S2 Te1 Zn3(1 0 0) surface (space group Imm2, #44), 9.9 Å film by HSE06 => mean distance to the nearest neighbour 2.361 Å, distance between the film's outermost nuclei 8.775 Å, shortest distance between two atoms 2.268 Å
Cs1 S3 V1, (100) surface slab, about 10 Å thick (on the ordered crystal's own axes), with Se for the outermost S by MS1 => electron affinity 3.91 eV
ThTa2O7 (space group P-1), neutral Th vacancy, 40-atom cell, from the pure elements by r2SCAN => formation energy 18.14 eV
Al3 Rh1(11-20) surface (space group P6₃/mmc, #194), 10.6 Å film by optB86b-vdW (remark: doubtful: it includes the strain energy of another functional's geometry) => surface energy 1.36 J/m²
SiGe (space group R3m), neutral Si vacancy (site 2 of 8), 48-atom cell by PBEsol => calculated gap between filled and empty levels 0.000 eV
chalcopyrite MgGeP₂, substitutional sodium impurity at the magnesium site (Na_{Mg}), 1 in 8 by r2SCAN => calculated widest gap near the Fermi level 1.454 eV, calculated gap between filled and empty levels 0.000 eV [measured: undoped MgGeP2 (sphalerite, F-43m): band gap = 2.0 eV]
Ir8 Mo1(1 0 0) surface (space group I4/mmm, #139), 16.3 Å film by PBEsol => work function 4.94 eV
B2 V2 Zr1(1 0 0) surface (space group I4/mmm, #139), 5.1 Å film by PBEsol => density of states within about 0.2 eV of the Fermi level 0.842 states/eV per atom, spin polarisation near the Fermi level -7.65 %, largest spin moment on one atom 0.453 μB
Ag2 Li1 Mg1 Sc8 Zn4 (space group P2/m, #10) by r2SCAN => density of states within about 0.4 eV of the Fermi level 0.817 states/eV per atom, energy of mixing from MgSc4AgZn2 and LiSc4AgZn2 in the R-3m structure -0.256 meV/atom
Al1 Ga2 P3 (space group Cm, #8), neutral gallium vacancy (V_{Ga}) (site 4 of 4), 36-atom cell, from the pure elements by LDA (remark: doubtful: it includes the strain energy of another functional's geometry) => formation energy 4.69 eV
Co2 La1 Pt3 (space group Cmmm, #65) by PBEsol => density of states within about 0.4 eV of the Fermi level 1.071 states/eV per atom, spin polarisation near the Fermi level -47.38 %, shear modulus (Hill average) 69.49 GPa, Young's modulus (Hill average) 183.7 GPa, largest spin moment on one atom 1.674 μB, Poisson's ratio (Hill average) 0.322
Co1 Ir1(10-11) surface (space group P-3m1, #164), 8.8 Å film by r2SCAN (remark: doubtful) => work function 4.68 eV
SnZrO3 (space group R-3), neutral Zr interstitial, 40-atom cell by CAM-B3LYP => calculated widest gap near the Fermi level 3.637 eV, calculated gap between filled and empty levels 3.637 eV
La3Ir2PtSn3 (space group P-62m), (10-10) surface, 19.4 Å film by HSE12s => density of states within about 0.2 eV of the Fermi level 0.423 states/eV per atom
Sr5Mg (space group P-62m) by PBEsol => density of states within about 0.2 eV of the Fermi level 1.073 states/eV per atom
Sb1 Se3 Te4 Y8 (space group R-3m, #166), neutral yttrium vacancy (V_{Y}) (next to 3 Se and 3 Te), 32-atom cell, from the pure elements by r2SCAN => formation energy 0.82 eV
Ca1 Cu2 Zn2(1 0 0) surface (space group I4/mmm, #139), 4.1 Å film by HSEsol (remark: doubtful: it includes the strain energy of another functional's geometry) => surface energy 0.97 J/m²
Mo1 Ni4 Pt1 (space group F-43m, #216), substitutional cobalt impurity at the nickel site (Co_{Ni}), 1 in 16 by PBEsol => substitution energy 0.10 eV
N4 Ti3 V2(0 0 1) surface (space group C2/m, #12), 12.4 Å film by HSE06 (remark: doubtful: it includes the strain energy of another functional's geometry) => surface energy 2.74 J/m²
Ta2 V3 W1 (space group R-3m, #166), neutral oxygen in an interstitial position (Oᵢ), 24-atom cell, from the pure elements by HSE06 (remark: doubtful: it includes the strain energy of another functional's geometry) => formation energy -1.91 eV
rhombohedral BiFeO₃, substitutional lithium impurity at the iron site (Li_{Fe}), 1 in 8 by PBEsol+DMFT => largest lasting moment of a d shell in the paramagnet 4.675 μB, largest instantaneous moment of a d shell 4.704 μB
Y6SbTe3S2 (space group C2/m) by HISS => density of states within about 0.4 eV of the Fermi level 0.342 states/eV per atom
ordered Ba₀.₅Sr₀.₁₂₅Ca₀.₃₇₅ (space group P4/mmm, #123), neutral strontium-on-barium antisite defect (Sr_{Ba}), 32-atom cell, from the pure elements by PBEsol => formation energy 0.00 eV
Cd4 Hg1 S6 Zn1 (space group P3m1, #156), neutral sulfur vacancy (V_{S}) (site 1 of 6), 36-atom cell, from the pure elements by HSE06 (remark: doubtful: it includes the strain energy of another functional's geometry) => formation energy 2.99 eV